Calculated properties

Crystal, System, Method, Remark, "E_bind per atom, free-atom reference (positive = stable) [eV]"
2-atom antimony cluster adsorbed on the hydrogen-passivated 4H-SiC(0001) surface (one H per outermost Si), "lowest-energy structure found, unreacted with the surface", HSE06+D3(BJ)//r²SCAN+rVV10, the same calculation in r2SCAN+rVV10 missed its lab check, 1.61